compound	case	method	remark	log10 of the net rate per site in s⁻¹ at 250 °C, ignoring competing reactions	log10 of the net rate per site in s⁻¹ at 400 °C, ignoring competing reactions	log10 of the net rate per site in s⁻¹ at 550 °C, ignoring competing reactions
a-SiO2 with an OH site density of 4.1 sites/nm²	reaction O-H* + MoF6 → O-MoF5* + HF at a full inhibitor layer of ethanol (bound by EtOH + OH* → C2H5O* + H2O; 3.4 per nm²), 1.45 nm² cell, gas at 10 Pa	transition-state theory on rev-vdW-DF2//r2SCAN+rVV10	not checked against measurements; one patch of a glass that a learned potential made; the slab has a lower form; with estimated vibrations	-13.3	-10.4	-8.5